DFT results

Task: estimate the r2SCAN+rVV10 result for magnesium mercury selenide (MgHg2Se3) in Imm2, #44.
Answer: net magnetization 0.00 μB per atom